DFT results

Q: What does r²SCAN+U+rVV10 give for Bi2FeO5 in Pnnm, no. 58?
A: The density ρ is 8.40 g/cm3 and the formation energy ΔE_cp relative to the most competing phases is 16 meV/atom.

Q: What does r2SCAN give for ThTi6N2 in P2_12_12, no. 18 (non-spin-polarized)?
A: The density ρ is 6.46 g/cm3, the cohesive energy (E_coh) is 5.79 eV/atom and the N(E_F) is 0.542 per eV per atom.

Task: estimate the r2SCAN result for Na4Ni3AuF12 in P2_1/c, no. 14.
Answer: density ρ 4.80 g/cm3, formation energy ΔE_cp relative to the most competing phases 76 meV/atom and cohesive energy (E_coh) 3.95 eV/atom

Task: estimate the r2SCAN result for Sr2La2O5 in R-3m, no. 166.
Answer: density ρ 5.77 g/cm3, formation energy ΔE_cp relative to the most competing phases 29 meV/atom and cohesive energy (E_coh) 6.19 eV/atom